DFT results

crystal; space group; system; functional; result
Ag5In; P-62m; -; HSE06; formation energy -0.06 eV atom⁻¹
tetragonal Sc3Al; I4/mmm; -; PBEsol; "in-plane ρ0 × λ (⊥ c) 16.37 10⁻¹⁶ Ω m²; ρ × λ parallel to the c axis 11.60 10⁻¹⁶ Ω m²"
rhombohedral Nb3Co4Zn; R-3m; with the lattice vectors of Cr3Co4Zn; HSE06; calculated band gap 0.00 eV
trigonal PdNiAgIn2; P3m1; -; MACE-MPA-0 (machine-learned potential); "Voigt–Reuss–Hill shear modulus 32.86 GPa; isotropic Young's modulus in the Voigt–Reuss–Hill (VRH) scheme 87.51 GPa; elastic constant C11 130.2 GPa; elastic constant C12 75.37 GPa; elastic constant C13 50.90 GPa; elastic constant C33 164.2 GPa"